LaBN2 in R-3m
functional: PET-MAD-S 1.6 (machine-learned potential)
bulk modulus: 102 GPa

Sr2SCl2 in P-3m1
functional: PET-OMAD-S+D3(BJ) (machine-learned potential)
bulk modulus: 38 GPa

Hf2TiVN in P4/mmm
functional: DFT-PBEsol
bulk modulus: 177 GPa

LiInZrSe3 in P21/m
functional: PET-OMat-S (machine-learned potential)
bulk modulus: 27 GPa

AgSbSe3 in Cmcm
functional: DFT-PBEsol
bulk modulus: 58 GPa

CdHfN2 in I-42d
functional: DFT-PBEsol
bulk modulus: 138 GPa

W2IrPt in P4/mmm
functional: DFT-PBEsol
bulk modulus: 343 GPa

Nb2V3Al in R-3m
functional: PET-OMat-S (machine-learned potential)
bulk modulus: 168 GPa